With DFT (r2SCAN), we obtain for an In atom (bonded to 6 O; 2.51 Å from the defect) at interstitial H (charge -1; as a hydroxyl; nearest metals In at 2.5 Å, In at 2.5 Å, In at 2.6 Å, Zn at 2.9 Å and Ga at 3.1 Å) in InGaZnO4 in the amorphous state (remark: not checked against measurements; a learned potential made the glass; metals trap two of the electrons, and in HSE06 such forms are almost never as stable as charge +1; includes a lasting rearrangement of the glass; without the cell's charged background, about 0.2 eV higher per unit of positive charge; with the core hole its sign may differ) an In 1s XPS binding energy shift (initial-state approximation) referenced to the mean of all In sites in the defect-free film of 0.21 eV and a defect-induced initial-state shift in the In 1s binding energy of the same atom of 0.55 eV.

With DFT (r2SCAN), we obtain for an In atom (bonded to 6 O; to 5 O without the defect; 2.76 Å from the defect) at interstitial H (charge -1; as a hydroxyl; nearest metals In at 2.5 Å, In at 2.6 Å, In at 2.8 Å, In at 2.8 Å and Zn at 3.4 Å) in amorphous In-Ga-Zn oxide (In:Ga:Zn = 10:1:1) (remark: not checked against measurements; a learned potential made the glass; it may ionize in a larger cell; metals trap two of the electrons, and in HSE06 such forms are almost never as stable as charge +1; without the cell's charged background, about 0.2 eV higher per unit of positive charge; with the core hole its sign may differ) an In 1s XPS binding energy shift (initial-state approximation) referenced to the mean of all In sites in the defect-free film of 0.00 eV and a defect-induced initial-state shift in the In 1s binding energy of the same atom of 0.21 eV.